Computed values

formula, space group, theory, remark, magnetization M [Bohr magnetons per atom], experiment
CoNi, Pmma, DFT-r2SCAN, -, 1.32, "CoNi (Fm-3m): saturation moment per atom = 1.2 μB (extrapolated to 0 K and infinite field, magnetic induction)"
Li5PbBi5ZnCl24, I-4, r²SCAN+rVV10, -, 0.00, -
Na2Gd3VW4O20, I-4, DFT-r2SCAN, the magnetic order is undecided, 0.23, -
Sn4As, R-3m, optB86b-vdW, -, 0.00, -
IrC3O3Cl, Pma2, rev-vdW-DF2, -, 0.00, -
moncheite (PtTe2), -, optB86b-vdW, -, 0.00, -
FeSi3, P21/m, DFT-r2SCAN, -, 0.00, -
SnSe, P-3m1, DFT-HSE06, -, 0.00, -